formula  space group  method  remark  result
triclinic C17H14N2O  P-1, No. 2  r²SCAN+rVV10  -  electron occupation of the 2p subshell per carbon atom 2.8; occupied C 2p band centre relative to the VBM -4.36 eV; electron occupation of the 1s subshell per hydrogen atom 0.7; occupied H 1s band centre relative to the VBM -5.34 eV; electron occupation of the 2p subshell per oxygen atom 4.7; occupied O 2p band centre relative to the VBM -2.51 eV
monoclinic CsTlHgSe2  P2/c, No. 13  r²SCAN+rVV10  -  Se-site V_zz 30.2 ×10²¹ V/m²; EFG asymmetry (Se) 0.34
orthorhombic Lu3C2H  Immm, No. 71  r2SCAN  -  H 1s-band center vs. E_F (occupied states) -5.35 eV
trigonal Ba3Ga2SnO8  P-3m1, No. 164  r2SCAN  -  n-type DOS effective mass 0.39 m0; effective conduction band density of states (300 K) 6.2e+18 cm⁻³; energy separation to the next conduction band 2.25 eV; m_h 8.1 m0; valence band DOS mass 12 m0; effective DOS N_v (T = 300 K) 9.9e+20 cm⁻³
monoclinic Fe2Ni3  C2/m, No. 12  r2SCAN  -  elastic stiffness constant C46 3.4 GPa
rhombohedral Rb4Pr3NpS8  R-3m, No. 166  r²SCAN+rVV10  4f levels left out  energy above the hull (EAH) 0.0 meV per atom; calculated density 4.45 g/cm^3; total magnetic moment without the 4f contribution 4 μB per formula unit; E_form (SOC) -2.049 eV/atom
cubic ScMgZrZn  F-43m, No. 216  r2SCAN  -  V/N 20.1 A^3/atom
monoclinic MnSi  P2_1/c, No. 14  r2SCAN  -  electron occupation of the 3d subshell per manganese atom 6.0; Mn 3d-band center vs. E_F (occupied states) -2.18 eV; electron occupation of the 3p subshell per silicon atom 2.9; Si 3p-band center vs. E_F (occupied states) -4.65 eV
hexagonal Ag3Sn  P-6m2, No. 187  r2SCAN  -  reflectance at 450 nm 77 %; reflectance at 550 nm 81 %; reflectance at 633 nm 83 %; reflectance at 650 nm 84 %
orthorhombic Y2Ru5Zn5  Pmmm, No. 47  r2SCAN  -  density of states at the Fermi energy 0.64 per eV per atom
La2Pd4PtGe3  P-4m2  r2SCAN  -  colour parameter L* 78; CIE a* -2; CIE 1976 b* coordinate 8; CIE 1976 a,b chroma 8
LuNi2SiH  Cmcm  r2SCAN  -  E_form -0.73 eV/atom
BiMgCo3O8  R-3m  r²SCAN+U  -  Co–O nearest-neighbor distance 1.90 angstrom; Mg–O nearest-neighbor distance 2.05 angstrom; Bi–O nearest-neighbor distance 2.17 angstrom
orthorhombic RhPd5Zn6  Cmmm, No. 65  r2SCAN  -  shear modulus of elasticity 43.7 GPa; Young's modulus 121 GPa; Poisson ratio (ν) 0.38; calculated density 10.3 g/cm^3; K 166 GPa; Ranganathan–Ostoja-Starzewski anisotropy index 8.0
monoclinic Ti3AtCl7  Cm, No. 8  HSE06  -  maximum absolute site-projected moment within Ti spheres 1.14 μB
YCu3Pd4O12  Im-3  r²SCAN+U  -  optical absorption per unit volume of a small spherical particle in water between 400 and 700 nm 14 μm²/μm³; optical absorption per unit volume of a small spherical particle in water between 700 and 1350 nm 3.2 μm²/μm³
LiAcSbH  P3m1  r2SCAN  -  Li-site V_zz 0.044 ×10²¹ V/m²; EFG asymmetry (Li) 0.00; abs(C_Q) for Li 0.042 MHz; highest Li NQR frequency 0.021 MHz; Ac-site V_zz 7.38 ×10²¹ V/m²; EFG asymmetry (Ac) 0.00
rhombohedral PbCo2(AsO4)2  R-3, No. 148  r²SCAN+U  -  modulus of the Co atomic spin moment with SO coupling 2.61 μB
tetragonal CeThS4  P4/mmm, No. 123  r2SCAN  -  shear modulus of elasticity 27.9 GPa; Young's modulus 75.5 GPa; Poisson ratio (ν) 0.36; calculated density 5.72 g/cm^3; K 87.2 GPa; Ranganathan–Ostoja-Starzewski anisotropy index 1.7
orthorhombic RbMnThS3  Cmcm, No. 63  r²SCAN+rVV10  -  density of states at the Fermi energy 0.20 per eV per atom
rhombohedral Fe(SO4)2  R3, No. 146  r²SCAN+U  -  average QTAIM atomic volume of Fe 7.5 Å^3; average QTAIM atomic volume of S 3.5 Å^3; average QTAIM atomic volume of O 16.0 Å^3
monoclinic Zr2Pd3Au2  C2/m, No. 12  r2SCAN  -  partial DOS of Zr 4d states at E_F per eV and Zr atom 0.62; partial DOS of Pd 4d states at E_F per eV and Pd atom 0.12; partial DOS of Au 5d states at E_F per eV and Au atom 0.068
triclinic C12H18O7  P-1, No. 2  HSE06  -  calculated E_g 5.52 eV
tetragonal Ca11(CN2)2N6  P4_2/mnm, No. 136  r²SCAN shifted to the HSE06 gap  -  calculated offset of the absorption onset above the band gap 0.66 eV; direct optical absorption onset E_onset at 10 μm⁻¹ 3.10 eV; direct absorption coefficient at 589 nm 0.18 per μm; ideal solar conversion efficiency of a 0.5 micron thick PV cell without phonon-assisted absorption 13.7 %
triclinic AgMgBr4  P-1, No. 2  r²SCAN+rVV10 shifted to the HSE06 gap  -  n(589 nm) at 52° from the a axis 1.74; n(589 nm) at 38° from the a axis 2.18; index of refraction at 589 nm for light polarized 28° from the c-axis 2.96
orthorhombic LaY2Sn7  Cmmm, No. 65  r2SCAN  -  DOS at E_F with SOC 0.37 per eV per atom
orthorhombic Ag3In2Ga  Cmcm, No. 63  r2SCAN  -  reflectance at 450 nm 76 %; reflectance at 550 nm 79 %; reflectance at 633 nm 80 %; reflectance at 650 nm 80 %
orthorhombic Lu2Co3Ga9  Cmcm, No. 63  r2SCAN  -  Bader partial charge averaged over Lu sites 1.55 e; Bader partial charge averaged over Co sites -0.58 e; Bader partial charge averaged over Ga sites -0.15 e
monoclinic Rb3Tb2DyO6  C2/m, No. 12  r2SCAN  -  splitting of the top two valence bands 0.00 eV
orthorhombic SbTe3  Pmmm, No. 47  r²SCAN+rVV10  elastically unstable  elastic stiffness constant C11 135 GPa; elastic stiffness constant C12 26.5 GPa; elastic stiffness constant C13 48.6 GPa; elastic stiffness constant C22 59.3 GPa; elastic stiffness constant C23 49.2 GPa; elastic stiffness constant C33 54.7 GPa
tetragonal MgV4Ir5  P4/mmm, No. 123  r2SCAN  -  optical absorption per unit volume of a small spherical particle in water between 400 and 700 nm 8.9 μm²/μm³; optical absorption per unit volume of a small spherical particle in water between 700 and 1350 nm 3.8 μm²/μm³
K2ZrCl4F2  C2/m  r²SCAN+rVV10  -  E_form -2.76 eV/atom